Simulation summary

We ran r2SCAN on an O atom (neighbours Ga at 1.83 Å (which has 4 O), Ga at 1.87 Å (3 O), Zn at 1.90 Å (4 O); 3.48 Å from the defect) at an O vacancy (charge 0; the missing O was bonded to 3 In and 1 Ga; nearest metals In at 1.5 Å, Ga at 1.8 Å, In at 2.6 Å, In at 2.7 Å and Ga at 3.2 Å) in a-InGaZnO₄ at a low density of 5.53 g/cm³ (remark: not checked against measurements; a learned potential made the glass; includes a lasting rearrangement of the glass; with the core hole its sign may differ) and found that its initial-state contribution to the O 1s binding energy shift from the average over O atoms in the defect-free film is -0.17 eV and its ΔEB(O 1s, initial state) with respect to the same site in the defect-free cell is -0.33 eV.